First-principles data

DD-PBE0 on HSE06 geometries gives a Fe interstitial (Fe<sub>i</sub>) in corundum (aluminum(III) oxide) (charge +3, spin 1/2, about Ci symmetry, nucleus: Al with 6 O at 1.80 to 2.10 Å, 2.85 Å from the atom with the most spin, mean of 2 alike, the lower in isotropic coupling's size of 2 such) an e²qQ/h of ²⁷Al of -3.02 MHz and a Voronoi spin population of the atom of 0.001 electrons.